When a freestanding (001)-oriented ZrO<sub>2</sub> thin film 6 cation layers thick, cut from the ferroelectric orthorhombic Pca2_1 phase (polar axis [001], substitutions of 2 Cl for one O, 1 per side per 27 Å², surfaces named by the polarization before relaxation) is calculated with r2SCAN on r2SCAN+rVV10 geometries (remark: not checked against measurements), the energy of the crystal that it was cut from relative to the bulk monoclinic (P21/c) phase is 50.0 meV per cation.
When a freestanding (111)-oriented HfO<sub>2</sub> thin film 5 cation layers thick, cut from the ferroelectric orthorhombic Pca2_1 phase (polarization along c, fluorine substituted for oxygen 2:1 on both surfaces, 4 O replaced per surface per 45 Å² cell) is calculated with LDA on r2SCAN+rVV10 geometries (remark: not checked against measurements), the energy of the crystal that it was cut from relative to the bulk monoclinic (P21/c) phase is 48.6 meV per cation and the vacuum level at the polarization's positive face minus that at its negative face is -1.23 eV.
When a free-standing (001) film of 6 cation layers cut from tetragonal (P42/nmc) Hf0.5Zr0.5O2 (indexed on a 3.6 × 3.6 × 5.2 Å cell, Hf and Zr in alternate planes, with 1 × (O replaced by 2 F) on each face per 26 Å² cell) is calculated with one-shot HSE06 on r2SCAN+rVV10 orbitals and geometries (remark: not checked against measurements), the energy of the crystal that it was cut from relative to the bulk monoclinic (P21/c) phase is 125.5 meV per cation.